Calculated properties

A substitutional aluminum impurity at the lanthanum site (Al_La) in hexagonal lanthana (charge +1, spin 1/2, about Cs symmetry, nucleus: La with 7 O at 2.35 to 2.74 Å, 2.74 Å from the atom with the most spin, mean of 2 alike) was studied in r²SCAN on HSE06 geometries (remark: the isotropic part lacks core polarization), where its isotropic hyperfine constant a_iso of ¹³⁹La equals -16.9 MHz and its anisotropic HF constant b of ¹³⁹La (defined by A∥ = a + 2b) equals -1.03 MHz.